Calculated properties

Calculations on RaAg2Si2 (I4/mmm, tetragonal) with DFT-r2SCAN yield an atomic volume of 23 Å³/atom.
Calculations on KAg2SbS4 (I-42m, tetragonal) with HSEsol yield a total magnetic moment per atom of 0.0 μ_B/atom.
Calculations on CsFe2P5O16 (Pc) with r²SCAN+U yield a K_0 of 51 GPa.
With DFT-HSE06, we obtain for CsCuZrSe3 (Cmcm, orthorhombic) a ΔE_f of -1.3 eV atom⁻¹.
Calculations on NaCaSi4 (I-4m2, tetragonal) with DFT-r2SCAN yield a total magnetic moment per atom of 0.0 μ_B/atom.
With DFT-r2SCAN, we obtain for La3Bi2Sb (P-3m1, trigonal) a ΔE_f of -1.4 eV atom⁻¹.
With PBEsol+DMFT at 600 K, paramagnetic, we obtain for Mn3(BO3)2 (R-3, rhombohedral) (double counting: following, kelvin: 600) a PM-phase electronic gap within DMFT of 4.8 eV, a largest PM-state long-lived site magnetic moment along one axis calculated with DMFT of 4.9 Bohr magnetons and a max. local √⟨m_z²⟩ (DMFT) of 4.87 Bohr magnetons.
Calculations on BaCrSb3 (Cmcm, orthorhombic) with DFT-PBE yield a total magnetic moment per atom of 0.0 μ_B/atom.